First-principles data

Crystal, Symmetry, Theory, Remark, Highest Γ-point phonon frequency [cm^-1]
AsBiTl2, I-42d, DFT-PBEsol, without LO-TO splitting, 176